Calculated properties

With r²SCAN, we obtain for Sn3AlPd4La2 (P-4m2, #115) an energy of formation of -0.88 eV per atom.